Relaxed structures from a DFT study of Ga on Ge's site next to Sb on Ge's site in Ge (Fd-3m)

They can include metastable forms and reference structures, such as a clean host or a free molecule. Learned potentials proposed many of the starting structures, and made any amorphous part.

A periodic cell (GaGe254Sb), relaxed in HSE06:
256
Lattice="-11.372 11.372 11.372 11.372 -11.372 11.372 11.372 11.372 -11.372" pbc="T T T"
Ge 8.528 8.54 -8.52
Ge 12.795 7.121 -7.096
Ge 9.948 9.959 -7.102
Ge 7.111 12.794 -7.111
Ge 8.525 5.69 -5.685
Ge 14.215 5.688 -5.682
Ge 5.685 8.53 -5.686
Ge 11.369 8.538 -5.679
Ge 8.529 11.378 -5.683
Ge 7.107 4.264 -4.264
Ge 12.795 4.266 -4.261
Ge 4.265 7.106 -4.266
Ge 9.95 7.108 -4.264
Ge 7.109 9.95 -4.266
Ge 4.275 12.792 -4.277
Ge 2.84 2.843 -2.84
Ge 8.529 2.845 -2.842
Ge 14.215 2.843 -2.841
Ge 5.686 5.685 -2.842
Ge 11.369 5.686 -2.842
Ge 2.843 8.525 -2.845
Ge 8.529 8.529 -2.843
Ge 14.209 8.526 -2.842
Ge 5.689 11.372 -2.845
Ge 1.513 12.702 -1.498
Ge 7.109 1.425 -1.421
Ge 12.789 1.426 -1.42
Ge 18.479 1.421 -1.421
Ge 4.264 4.263 -1.422
Ge 9.951 4.264 -1.421
Ge 15.636 4.265 -1.42
Ge 1.423 7.104 -1.423
Ge 7.114 7.1 -1.422
Ge 12.79 7.106 -1.421
Ge 4.285 9.93 -1.426
Ge 9.951 9.951 -1.422
Ge 7.111 12.792 -1.423
Ge 4.271 15.636 -1.421
Ge 2.842 0.001 -0.001
Ge 8.531 0.003 0
Ge 14.208 0.007 0
Ge 5.686 2.844 0.001
Ge 11.37 2.845 0.001
Ge 17.058 2.842 0
Ge 2.843 5.684 0
Ge 8.532 5.683 0.002
Ge 14.212 5.684 0
Ge 5.698 8.517 0.002
Ge 11.371 8.529 0.001
Ge 2.877 11.337 0.013
Ge 8.53 11.372 0
Ge 5.693 14.217 -0.001
Ge 2.861 17.09 -0.019
Ge 7.111 -1.417 1.421
Ge 12.792 -1.42 1.421
Ge 18.476 -1.42 1.421
Ge 4.262 1.422 1.42
Ge 9.95 1.424 1.423
Ge 15.635 1.423 1.421
Ge 1.417 4.263 1.418
Ge 7.107 4.264 1.423
Ge 12.791 4.265 1.423
Ge -1.424 7.104 1.423
Ge 4.267 7.104 1.422
Ge 9.951 7.108 1.423
Ge 15.632 7.104 1.421
Ge 1.421 9.937 1.422
Ge 7.111 9.948 1.422
Ge 4.277 12.793 1.422
Ge 1.418 21.323 1.419
Ge -1.499 12.702 1.514
Ge 1.513 15.714 1.514
Ge 2.842 -2.838 2.842
Ge 14.213 -2.843 2.842
Ge -0.001 0.001 2.843
Ge 5.685 0.001 2.841
Ge 11.371 0.001 2.842
Ge 17.057 0.002 2.842
Ge -2.841 2.843 2.84
Ge 2.836 2.843 2.837
Ge 8.528 2.844 2.845
Ge 14.214 2.844 2.842
Ge 0 5.684 2.844
Ge 5.687 5.685 2.845
Ge 11.371 5.686 2.845
Ge -2.845 8.525 2.843
Ge 2.847 8.523 2.847
Ge 8.529 8.528 2.845
Ge 5.691 11.368 2.847
Ge 0.012 11.337 2.878
Ge 2.878 14.202 2.878
Ge -0.019 17.09 2.861
Ge 7.109 -4.263 4.265
Ge 18.476 -4.262 4.263
Ge 4.264 -1.419 4.265
Ge 9.948 -1.427 4.257
Ge 15.636 -1.421 4.262
Ge 1.42 1.422 4.263
Ge 7.104 1.422 4.263
Ge 12.79 1.425 4.264
Ge -1.422 4.263 4.265
Ge 4.254 4.264 4.254
Ge 9.947 4.267 4.267
Ge 15.641 4.266 4.256
Ge -4.266 7.105 4.265
Ge 1.421 7.104 4.267
Ge 7.11 7.105 4.268
Ge 12.793 7.111 4.263
Ge -1.427 9.93 4.285
Ge 4.267 9.948 4.267
Ge 9.951 9.961 4.254
Ge -4.278 12.792 4.276
Ge 1.422 12.793 4.278
Ge 7.111 12.794 4.267
Ge -1.422 15.636 4.271
Ge 4.285 15.642 4.285
Ge 8.529 -5.686 5.686
Ge 14.209 -5.687 5.69
Ge 5.685 -2.843 5.685
Ge 11.369 -2.85 5.677
Ge 2.841 0.001 5.686
Ge 8.528 -0.008 5.675
Ge 14.214 0.001 5.681
Ge 0 2.844 5.686
Ge 5.671 2.846 5.672
Ge 11.37 2.845 5.687
Ge 17.064 2.846 5.677
Ge -2.843 5.685 5.686
Ge 2.845 5.685 5.687
Ge 8.529 5.686 5.695
Ge 14.223 5.686 5.675
Ge -5.686 8.53 5.685
Ge 0.001 8.517 5.698
Ge 5.688 8.527 5.689
Ge 11.369 8.544 5.671
Ge -2.845 11.372 5.69
Ge 2.847 11.368 5.692
Ge 8.529 11.37 5.687
Ge -0.002 14.217 5.694
Ge 5.698 14.213 5.698
Ge 7.114 -7.106 7.115
Ge 12.79 -7.108 7.11
Ge 4.265 -4.263 7.11
Ge 9.95 -4.265 7.107
Ge 1.421 -1.417 7.111
Ge 7.105 -1.42 7.105
Ge 12.795 -1.433 7.095
Ge -1.421 1.425 7.11
Ge 4.263 1.422 7.104
Ge 9.929 1.425 7.094
Ge 7.093 4.248 7.094
Ge -4.265 4.264 7.107
Ge 1.422 4.264 7.108
Ge 12.79 4.286 7.094
Ge -1.423 7.1 7.115
Ge 4.267 7.105 7.111
Ge 9.967 7.122 7.094
Ge 1.421 9.948 7.111
Ge 7.11 9.947 7.111
Ge -4.266 9.95 7.11
Ge -7.112 12.794 7.111
Ge -1.424 12.792 7.111
Ge 4.267 12.794 7.111
Ge 8.532 -8.531 8.532
Ge 5.686 -5.686 8.53
Ge 11.37 -5.687 8.529
Ge 8.525 -2.844 8.525
Ge 0 0.003 8.532
Ge 5.674 -0.008 8.529
Ge 11.353 -0.018 8.497
Ge -2.842 2.845 8.529
Ge 2.844 2.844 8.529
Ge 8.511 2.837 8.512
Ge 14.233 2.862 8.497
Ge -5.686 5.69 8.525
Ge 0.002 5.683 8.532
Ge 5.694 5.686 8.529
Ge 11.378 5.703 8.512
Ge -8.521 8.54 8.529
Ge -2.843 8.529 8.53
Ge 2.844 8.528 8.53
Ge 8.529 8.52 8.529
Ge -5.683 11.378 8.53
Ge 0 11.372 8.531
Ge 5.687 11.37 8.53
Ge 11.371 11.37 8.529
Ga 9.838 4.377 9.838
Ge 4.256 -1.427 9.949
Ge 7.093 1.425 9.929
Ge 4.266 4.267 9.948
Ge 12.79 7.121 9.929
Ge 9.947 9.948 9.948
Ge -7.103 9.959 9.949
Ge 12.791 -9.952 9.95
Ge 9.951 -7.108 9.951
Ge 7.107 -4.265 9.951
Ge 9.95 -1.428 9.951
Ge 1.423 1.424 9.95
Ge -1.421 4.264 9.951
Ge -4.265 7.108 9.951
Ge 1.422 7.108 9.951
Ge 7.093 7.122 9.967
Ge -1.422 9.951 9.952
Ge 4.254 9.961 9.952
Ge 11.37 -8.53 11.37
Ge 8.529 -5.687 11.37
Ge 11.37 -2.851 11.371
Ge 5.677 -2.85 11.369
Ge 2.842 0.001 11.371
Ge 8.497 -0.018 11.353
Ge 0.001 2.845 11.37
Ge 5.687 2.845 11.37
Sb 11.358 2.857 11.359
Ge -2.842 5.686 11.37
Ge 2.844 5.686 11.371
Ge 8.511 5.704 11.378
Ge -5.68 8.538 11.37
Ge 0 8.529 11.372
Ge 5.671 8.544 11.369
Ge 11.37 8.528 11.37
Ge 8.528 11.37 11.371
Ge 9.95 -9.952 12.791
Ge 7.109 -7.108 12.791
Ge 1.421 -1.42 12.792
Ge 7.094 -1.433 12.796
Ge -1.421 1.426 12.79
Ge 4.264 1.425 12.791
Ge -4.261 4.266 12.795
Ge 1.422 4.265 12.792
Ge 7.094 4.286 12.79
Ge -7.097 7.121 12.796
Ge -1.421 7.106 12.791
Ge 4.263 7.111 12.793
Ge 9.929 7.121 12.79
Ge 5.689 -5.687 14.209
Ge 2.841 -2.843 14.213
Ge 0 0.007 14.209
Ge 5.681 0.001 14.214
Ge -2.842 2.843 14.216
Ge 2.842 2.844 14.215
Ge 8.497 2.862 14.233
Ge -5.683 5.688 14.215
Ge 0 5.684 14.212
Ge 5.674 5.686 14.224
Ge -2.843 8.526 14.209
Ge 4.262 -1.421 15.637
Ge 1.421 1.423 15.635
Ge -1.421 4.265 15.637
Ge 4.256 4.266 15.642
Ge 1.421 7.104 15.633
Ge 2.841 0.002 17.058
Ge -0.001 2.842 17.058
Ge 5.676 2.846 17.065
Ge 4.262 -4.262 18.477
Ge 1.421 -1.42 18.476
Ge -1.421 1.42 18.48

A periodic cell (GaGe254Sb), relaxed in r2SCAN:
256
Lattice="-11.352 11.352 11.352 11.352 -11.352 11.352 11.352 11.352 -11.352" pbc="T T T"
Ge 8.513 8.524 -8.506
Ge 12.772 7.109 -7.082
Ge 9.93 9.941 -7.09
Ge 7.098 12.771 -7.099
Ge 8.509 5.68 -5.675
Ge 14.189 5.678 -5.671
Ge 5.674 8.515 -5.675
Ge 11.348 8.524 -5.668
Ge 8.514 11.357 -5.672
Ge 7.093 4.257 -4.256
Ge 12.771 4.259 -4.253
Ge 4.256 7.093 -4.258
Ge 9.932 7.096 -4.256
Ge 7.096 9.932 -4.258
Ge 2.833 2.838 -2.835
Ge 8.513 2.84 -2.836
Ge 14.189 2.838 -2.836
Ge 5.675 5.675 -2.837
Ge 11.349 5.676 -2.836
Ge 8.514 8.514 -2.837
Ge 14.183 8.511 -2.837
Ge 5.679 11.352 -2.84
Ge 1.512 12.677 -1.499
Ge 7.096 1.422 -1.418
Ge 12.766 1.423 -1.417
Ge 18.446 1.418 -1.418
Ge 4.256 4.256 -1.419
Ge 9.932 4.256 -1.418
Ge 15.608 4.257 -1.417
Ge 1.419 7.091 -1.42
Ge 7.101 7.087 -1.419
Ge 12.767 7.093 -1.418
Ge 4.277 9.912 -1.423
Ge 9.933 9.933 -1.419
Ge 7.097 12.769 -1.42
Ge 4.262 15.609 -1.418
Ge 2.836 0.001 0
Ge 8.516 0.003 0
Ge 14.182 0.006 0.001
Ge 19.864 -0.002 0
Ge 5.675 2.839 0.001
Ge 11.349 2.84 0.002
Ge 17.027 2.837 0
Ge 2.837 5.674 0.001
Ge 8.516 5.673 0.003
Ge 14.185 5.673 0.001
Ge 5.687 8.501 0.002
Ge 11.35 8.514 0.001
Ge 2.872 11.317 0.012
Ge 8.514 11.352 0.001
Ge 5.682 14.191 -0.001
Ge 2.856 17.061 -0.018
Ge 7.098 -1.415 1.419
Ge 12.768 -1.417 1.419
Ge 18.443 -1.418 1.419
Ge 4.254 1.419 1.418
Ge 9.932 1.421 1.421
Ge 15.606 1.42 1.419
Ge 21.284 1.418 1.417
Ge 1.414 4.256 1.415
Ge 7.094 4.256 1.421
Ge 12.768 4.257 1.421
Ge -1.422 7.091 1.421
Ge 4.258 7.091 1.419
Ge 9.932 7.095 1.421
Ge 15.603 7.091 1.419
Ge 1.418 9.92 1.42
Ge 7.097 9.93 1.419
Ge 4.269 12.771 1.42
Ge 1.415 21.285 1.416
Ge -1.5 12.677 1.513
Ge 1.512 15.689 1.514
Ge 2.836 -2.833 2.838
Ge 14.187 -2.838 2.837
Ge -0.002 0.001 2.838
Ge 5.675 0.001 2.837
Ge 11.35 0 2.838
Ge 17.027 0.002 2.837
Ge -2.836 2.838 2.835
Ge 2.83 2.838 2.832
Ge 8.512 2.839 2.84
Ge 14.188 2.839 2.838
Ge -0.001 5.674 2.839
Ge 5.676 5.675 2.84
Ge 11.35 5.676 2.84
Ge 2.841 8.509 2.842
Ge 8.514 8.513 2.84
Ge 14.187 8.514 2.837
Ge 5.68 11.348 2.842
Ge 0.011 11.317 2.874
Ge 2.872 14.178 2.874
Ge -0.02 17.061 2.858
Ge 9.93 -1.424 4.25
Ge 4.246 4.256 4.247
Ge 15.613 4.259 4.25
Ge 9.933 9.943 4.248
Ge 7.096 -4.255 4.258
Ge 18.443 -4.255 4.255
Ge 4.256 -1.416 4.258
Ge 15.608 -1.419 4.255
Ge 1.416 1.419 4.256
Ge 7.091 1.419 4.256
Ge 12.767 1.422 4.257
Ge -1.42 4.256 4.258
Ge 9.929 4.26 4.26
Ge -4.26 7.093 4.258
Ge 1.418 7.091 4.26
Ge 7.097 7.092 4.26
Ge 12.769 7.098 4.256
Ge -1.425 9.912 4.278
Ge 4.258 9.931 4.26
Ge 1.418 12.771 4.271
Ge 7.098 12.771 4.26
Ge -1.42 15.609 4.264
Ge 4.277 15.614 4.279
Ge 8.514 -5.676 5.677
Ge 14.183 -5.677 5.68
Ge 5.674 -2.838 5.676
Ge 11.348 -2.845 5.667
Ge 2.835 0.001 5.676
Ge 8.513 -0.008 5.666
Ge 14.188 0 5.671
Ge 0 2.839 5.677
Ge 5.66 2.841 5.662
Ge 11.349 2.84 5.678
Ge 17.034 2.841 5.667
Ge -2.839 5.675 5.677
Ge 2.839 5.675 5.677
Ge 8.513 5.676 5.685
Ge 14.197 5.676 5.666
Ge -5.677 8.515 5.676
Ge 0 8.501 5.689
Ge 5.677 8.512 5.679
Ge 11.348 8.528 5.662
Ge 2.841 11.348 5.682
Ge -2.841 11.352 5.68
Ge 8.514 11.35 5.677
Ge -0.003 14.191 5.684
Ge 5.687 14.188 5.689
Ge 7.101 -7.094 7.103
Ge 12.767 -7.096 7.097
Ge 4.256 -4.255 7.098
Ge 9.932 -4.257 7.095
Ge 1.417 -1.415 7.099
Ge 7.091 -1.417 7.093
Ge 12.772 -1.431 7.082
Ge -1.419 1.422 7.097
Ge 4.255 1.419 7.092
Ge 9.911 1.423 7.083
Ge 15.62 1.417 7.082
Ge 7.08 4.241 7.082
Ge -4.258 4.257 7.095
Ge 1.419 4.256 7.096
Ge 12.765 4.278 7.083
Ge -1.421 7.088 7.103
Ge 4.259 7.092 7.098
Ge 9.948 7.109 7.081
Ge -4.26 9.932 7.098
Ge 1.418 9.93 7.099
Ge 7.097 9.93 7.098
Ge -7.101 12.771 7.099
Ge -1.422 12.769 7.099
Ge 4.258 12.771 7.099
Ge 8.516 -8.516 8.518
Ge 5.675 -5.676 8.515
Ge 11.349 -5.677 8.514
Ge 8.509 -2.839 8.511
Ge 14.189 -2.842 8.512
Ge -0.001 0.003 8.517
Ge 5.664 -0.008 8.514
Ge 11.332 -0.019 8.482
Ge -2.838 2.84 8.515
Ge 2.839 2.839 8.514
Ge 8.497 2.836 8.498
Ge 14.208 2.856 8.482
Ge -5.676 5.68 8.511
Ge 0.001 5.673 8.518
Ge 5.683 5.676 8.514
Ge 11.353 5.692 8.499
Ge -8.507 8.524 8.515
Ge -2.839 8.514 8.515
Ge 2.839 8.513 8.515
Ge 8.513 8.506 8.514
Ge -5.674 11.357 8.515
Ge -0.001 11.352 8.516
Ge 5.676 11.35 8.515
Ge 11.35 11.35 8.514
Ga 9.817 4.372 9.819
Ge 12.768 -9.934 9.933
Ge 9.932 -7.096 9.934
Ge 7.093 -4.257 9.934
Ge 4.248 -1.424 9.932
Ge 9.932 -1.425 9.933
Ge 1.419 1.421 9.933
Ge 7.081 1.423 9.912
Ge -1.419 4.256 9.934
Ge 4.258 4.26 9.931
Ge -4.258 7.096 9.934
Ge 1.419 7.095 9.934
Ge 7.08 7.109 9.949
Ge 12.765 7.107 9.912
Ge -7.091 9.941 9.932
Ge -1.42 9.933 9.935
Ge 4.246 9.943 9.935
Ge 9.929 9.931 9.931
Ge 5.665 -2.845 11.35
Ge 8.48 -0.019 11.334
Sb 11.334 2.855 11.335
Ge -5.67 8.524 11.35
Ge 5.66 8.528 11.35
Ge 11.349 -8.515 11.351
Ge 8.513 -5.677 11.35
Ge 11.349 -2.845 11.351
Ge 2.836 0 11.352
Ge 0 2.84 11.351
Ge 5.676 2.84 11.351
Ge -2.838 5.676 11.35
Ge 2.839 5.676 11.352
Ge 8.497 5.692 11.355
Ge 0 8.514 11.352
Ge 11.349 8.513 11.351
Ge 7.096 -7.096 12.769
Ge 1.418 -1.417 12.77
Ge 7.08 -1.431 12.773
Ge -1.419 1.423 12.767
Ge 4.256 1.422 12.768
Ge -4.255 4.259 12.773
Ge 1.419 4.257 12.769
Ge 7.081 4.278 12.767
Ge -7.084 7.109 12.773
Ge -1.419 7.093 12.769
Ge 4.255 7.098 12.771
Ge 9.911 7.107 12.767
Ge 5.678 -5.677 14.185
Ge 8.511 -2.842 14.191
Ge -0.001 0.006 14.184
Ge 5.669 0 14.19
Ge -2.837 2.838 14.191
Ge 2.836 2.839 14.19
Ge 8.48 2.856 14.209
Ge -5.673 5.678 14.191
Ge -0.001 5.673 14.187
Ge 5.664 5.676 14.198
Ge -2.838 8.511 14.185
Ge 4.253 -1.419 15.61
Ge 1.418 1.42 15.608
Ge 7.08 1.417 15.621
Ge -1.419 4.257 15.61
Ge 4.248 4.259 15.614
Ge 1.418 7.091 15.605
Ge 2.835 0.002 17.028
Ge -0.002 2.837 17.029
Ge 5.665 2.841 17.036
Ge 4.254 -4.254 18.445
Ge 1.417 -1.418 18.444
Ge -1.42 1.418 18.448
